Q: What does GGA-PBEsol give for ZrNi₃GeSi₃ [#6]?
A: The average nearest-neighbor distance at the 12-coordinate Zr site is 2.929 Å.